Computed values

Crystal  Symmetry  System  Method  Result  measured
BaWP3  C2/m  -  r2SCAN meta-GGA  D_calc 5.359 g/cm³; avg. NN distance rNN 2.487 Å; lattice parameter a 16.64 Å; length of lattice vector b 4.329 Å; c 7.164 Å; ∠(a, c) of the conventional cell 96.14 degrees  -
CoIrNi4Zn2C2  I4/mmm  -  r2SCAN meta-GGA  D_calc 9.812 g/cm³; avg. NN distance rNN 2.032 Å; lattice parameter a 5.339 Å; c 7.607 Å; Ir-site bond length averaged over the 2 nearest neighbours 1.993 Å  -
NpSb  Fm-3m  -  DFT (PBEsol)  D_calc 10.41 g/cm³; avg. NN distance rNN 3.059 Å; lattice parameter a 6.117 Å; Sb-site bond length averaged over the 6 nearest neighbours 3.059 Å  a = 6.248 Å (NaCl type)
Mg4La2PtLi  Amm2  -  r2SCAN meta-GGA  D_calc 4.861 g/cm³; avg. NN distance rNN 2.862 Å; lattice parameter a 8.403 Å; length of lattice vector b 4.456 Å; c 10.53 Å; Li-site bond length averaged over the 9 nearest neighbours 2.994 Å  -
B2Al3N4P  I-4m2  -  r2SCAN meta-GGA  D_calc 3.220 g/cm³; avg. NN distance rNN 1.822 Å; lattice parameter a 3.019 Å; c 21.45 Å; B-site bond length averaged over the 2 nearest neighbours 1.736 Å  -
PtNi3Ge2Si2  Pm  -  r2SCAN meta-GGA  D_calc 8.858 g/cm³; avg. NN distance rNN 2.337 Å; lattice parameter a 5.328 Å; length of lattice vector b 3.452 Å; c 5.836 Å; ∠(a, c) of the conventional cell 90.24 degrees  -
Nb3Co3Al2  R32  -  r2SCAN meta-GGA  D_calc 7.485 g/cm³; avg. NN distance rNN 2.484 Å; lattice parameter a 7.111 Å; c 7.744 Å; Nb-site bond length averaged over the 12 nearest neighbours 2.771 Å  -
PtSSe  R3m  R3m order with 12% unlike pairs  r²SCAN+D3(BJ)  D_calc 8.272 g/cm³; avg. NN distance rNN 2.442 Å; lattice parameter a 3.621 Å; c 64.95 Å  -
LaOs2Zn2C  P4/mmm  -  r2SCAN meta-GGA  D_calc 11.51 g/cm³; avg. NN distance rNN 2.324 Å; lattice parameter a 4.106 Å; c 5.668 Å; Os-site bond length averaged over the 2 nearest neighbours 2.053 Å  -
CoAuInSb  P2/m  Pm order with 67% unlike pairs  r2SCAN meta-GGA  D_calc 10.36 g/cm³; avg. NN distance rNN 2.638 Å  -
Cr3Si-type Nb3Si  -  +2.4% uniaxial strain along [001]  r2SCAN meta-GGA  D_calc 7.630 g/cm³; avg. NN distance rNN 2.595 Å; shortest Si–X distance (X in the first shell) 2.843 Å; largest Si–ligand distance in the first coordination shell 2.885 Å; ⟨ε⊥⟩ -0.706 %  unstrained Nb3Si (hexagonal): density 7.8 g/cm³
CSe2  R-3m  -  HSE06+D3  D_calc 2.726 g/cm³; avg. NN distance rNN 1.685 Å; lattice parameter a 7.023 Å; c 7.270 Å; mean first-shell distance ⟨R⟩ for the Se site 1.685 Å  -
Hf2Pt3S5Se5  P3m1  -  r²SCAN+D3(BJ)  D_calc 7.778 g/cm³; avg. NN distance rNN 2.506 Å; lattice parameter a 3.650 Å; c 27.71 Å; Hf-site bond length averaged over the 6 nearest neighbours 2.592 Å  -
Co2PtAl4  Imm2  -  DFT (PBEsol)  D_calc 7.574 g/cm³; avg. NN distance rNN 2.466 Å; lattice parameter a 2.789 Å; length of lattice vector b 3.543 Å; c 18.68 Å; Al-site bond length averaged over the 12 nearest neighbours 2.668 Å  -
CO2  R-3c  -  r²SCAN+rVV10  D_calc 1.810 g/cm³; avg. NN distance rNN 1.161 Å; min. NN distance for C 1.160 Å  CO2 (solid, Pa-3): density 1.56 g/cm³ (solid)
PdFe2CoNi  P4mm  -  DFT (PBEsol)  D_calc 9.501 g/cm³; avg. NN distance rNN 2.462 Å; lattice parameter a 2.691 Å; c 16.21 Å; Pd-site bond length averaged over the 12 nearest neighbours 2.697 Å  -